Computed values

Formula  Symmetry  Method  Result
orthorhombic MgLi2Cl4  Cmmm  TM  direction-averaged hole mass mh (harmonic mean) 1.319 m₀
orthorhombic NbTaCoSb3  I212121  PBEsol  total magnetic moment per atom 0.12 μB per atom